First-principles data

Compound	Case	Theory	Remark	Result
α-Al2O3	nearest-neighbor C_{O}–Zr_{Al} pair, charge 0, spin 1/2, about C1 symmetry, nucleus: O with 4 Al at 1.85 to 2.01 Å, 2.66 Å from the atom with the most spin	r2SCAN on HSE06 geometries	-	CQ(¹⁷O) 2.60 MHz; net spin within the atom's Voronoi cell 0.036 electrons
monoclinic HfO2	nearest-neighbor Ta_{Hf}–N_{i} pair, charge +1, spin 1/2, about C1 symmetry, nucleus: O with 1 Ta at 2.00 Å and 2 Hf at 2.09 to 2.14 Å, 2.93 Å from the atom with the most spin	PBEsol on HSE06 geometries	this charge is never the stable one; the sign means little, as η is near 1	CQ(¹⁷O) -1.80 MHz